DFT results

[GGA-PBEsol] Sr5Zn6 in C2/m, No. 12, Li_Zn defect (site 3 of 3), 1 out of 18: substitution energy E_sub = 0.49 eV
[r²SCAN] YSc2Pd4Zn in R-3m, No. 166, Li_Zn defect, 1 out of 4: electronic DOS in a window of about ±0.4 eV centered on the Fermi energy = 0.577 states/eV per atom
[optB88-vdW] W2Mo3S5Se5 in Cm, No. 8, two-dimensional (2D) nanosheet, 1L nanosheet (remark: doubtful): IP = 5.82 eV
[r²SCAN] TiNi7 in Fm-3m, No. 225, Hf_Ti defect, 1 out of 4: lattice constant a = 7.090 Å, ⟨d_NN⟩ (dopant site, 12-fold coordination) = 2.556 Å, volume change per atom = 1.441 %
[r²SCAN+SOC] Au2Ag7Sn3 in Amm2, No. 38, Ga_Sn defect (next to 6 Ag and 6 Sn), 1 out of 9: electronic DOS in a window of about ±0.4 eV centered on the Fermi energy = 0.290 states/eV per atom
[r²SCAN] Sc2VC2 in C2/c, No. 15: mean atomic volume = 13.6 Å^3/atom
[GGA-PBEsol] CsCeCdSe3 in Cmcm, I substituting for Se (4-fold site), 1 in 18: lattice constant a = 4.376 Å, b = 16.00 Å, lattice parameter c = 11.38 Å, ⟨d_NN⟩ (dopant site, 4-fold coordination) = 3.144 Å, volume change per atom = 2.827 %
[r²SCAN+D3(BJ)] Lu4Sc2IrO12 in P1, No. 1: ΔE_f = -3.26 eV per atom
[PET-OMat-S (machine-learned potential)] ZnIn2Se3S in Cm, No. 8: isotropic aggregate V_S = 1.994 km/s, Debye characteristic temperature from elastic data = 219.0 K
[PET-MAD-S 1.6 (machine-learned potential)] Ru2AlP(100) slab in Cmcm, No. 63, film thickness 4.6 Å: surface energy per unit area = 2.32 J/m2
[r²SCAN] low-pressure Mg3BN3, Sc_Mg defect (3-fold site), 1 out of 18: calculated largest gap near E_F = 1.369 eV, calculated electronic gap between occupied and empty levels = 0.000 eV
[HSE] FeGe3 in P-1, No. 2: calculated electronic gap between occupied and empty levels = 0.195 eV, calculated largest gap near E_F = 0.202 eV
[HSE12+SOC] Li4SrBi2(11-20) slab in R-3m, No. 166, film thickness 11.9 Å: calculated lowest direct band-gap energy E_dir = 0.793 eV
[GGA-PBEsol] Sr2CaP4 in Fdd2, No. 43: ΔE_f = -0.99 eV per atom
[HSE] Li2O in Pnma, (001) surface, 5.8 Å film: electron affinity = 0.89 eV
[r²SCAN+D3(BJ)-ATM] Cd4Hg3S6Se in P1, No. 1, Sb_S defect (site 6 of 6), 1 out of 12 (remark: doubtful: it includes the strain energy of another functional's geometry): substitution energy E_sub = 2.18 eV
[rVV10] In2SiS3 in P-1, sheet, 1 layer: effective mass of electrons = 0.76 m_e
[DFT-LDA] La3In3Ga in P-1, No. 2: electronic DOS in a window of about ±0.4 eV centered on the Fermi energy = 0.905 states/eV per atom
[HSE] MoP2 in Cmc21, No. 36, Zr_Mo defect, 1 out of 12: electronic DOS in a window of about ±0.4 eV centered on the Fermi energy = 0.135 states/eV per atom
[GGA-PBEsol] CdPSe2S, Br_Se defect in a sheet, 1 out of 12 (remark: doubtful): work function φ = 5.27 eV
[HISS] hexagonal Ti3Sn, Mn_Sn defect, Mn doping level: 25%: spin polarisation near the Fermi level = 1.94 %, total spin moment m_s of the cell = 1.782 Bohr magnetons, largest on-site spin moment = 4.500 Bohr magnetons
[HSE] Li4CuNBr2(100) slab in Immm, No. 71, film thickness 9.1 Å: electron affinity = 2.90 eV
[rev-vdW-DF2] LaTiO3 in P-1, No. 2, neutral V_La defect, 30-atom supercell, elemental reference states (remark: doubtful: it includes the strain energy of another functional's geometry): E_f = 4.37 eV
[HSE] CoNi3(10-10) slab in R-3m, No. 166, film thickness 6.4 Å (remark: doubtful: the cells may be in different spin or electronic states, so their differences needn't come from the stated change): net spin moment = 1.15 μB per atom
[HSE06+D3] Ga2SeS in Pmn21, No. 31: calculated electronic band gap = 2.24 eV
[r²SCAN] Sr3Zn2Sn4 in C2/m, (110) surface, 8.7 Å film: work function φ = 3.20 eV
[PET-OMat-S (machine-learned potential)] gamma-MoC, Bi_Mo defect, 1 out of 18: substitution energy E_sub = 7.40 eV
[r²SCAN] Ti3Co2Ga3 in P31m, No. 157, neutral V_Ga defect, 24-site supercell: electronic DOS in a window of about ±0.4 eV centered on the Fermi energy = 0.590 states/eV per atom
[EV93] L12 Fe3Ge(311) slab, film thickness 6.5 Å: electronic DOS in a window of about ±0.2 eV centered on the Fermi energy = 0.601 states/eV per atom, spin polarisation near the Fermi level = -39.38 %, largest on-site spin moment = 2.640 Bohr magnetons
[r²SCAN] RbIO3(110) slab in Pmn21, No. 31, film thickness 10.9 Å: IP = 5.93 eV
[r²SCAN+SOC] Hf3TaSb4 in R3: mean atomic volume = 21.4 Å^3/atom
[HSE] HfO2(100) slab in C2/m, No. 12, film thickness 10.3 Å: electron affinity = 2.49 eV; vs expt.: HfO2 (phase not stated): electron affinity = 2.7 eV